First-principles data

According to r²SCAN, the Si_Cu + H_i defect complex in cubic Cu (Fm$\bar{3}$m) (separated by 3.16 Å, 3 host atoms adjacent to both, 6 Cu around H, 108-site supercell) has a minimum H-Cu distance of 1.82 Å.